Calculated properties

At the HSE level, a Ge vacancy near the SiO2/Ge(001) interface (0.8 Å into the Ge from interface 1, at a site bonded to 2 Ge + 2 O) (remark: one site in one model; a metastable level; a nearby site is lower; a lower state of another sort isn't counted; includes a wider rearrangement of the stack; the carrier is trapped on other atoms nearby; not converged with the cell's size; this method missed its lab check) shows a defect level (-1/-2) above E_V of germanium of 0.60 eV, a trap level depth E_c − E_t for the -1/-2 transition, relative to E_c of germanium of 0.07 eV, a thermodynamic transition level ε(-1/-2) relative to the valence band maximum of amorphous SiO2 of 3.98 eV and an energy from the -1/-2 transition level up to the amorphous SiO2 CBM of 3.49 eV.
According to r2SCAN+rVV10, a surface Mo atom (bonded to 10 Mo, and to Si of the adsorbate; level with the adsorbate-free surface's top heavy atom; one of 4 alike) beside reacted SiBr4 (split into BrSi (on Mo) and 3 × Br (on Mo)) on clean Mo(110) (at a coverage of 0.89/nm²) (remark: other products may be lower) has a lower end of the Mo–Mo bond-length range of 2.64 angstrom, a longest Mo–Mo bond length of 3.29 angstrom and a distance from surface Mo to the bonded Si atom of the adsorbate of 2.44 angstrom.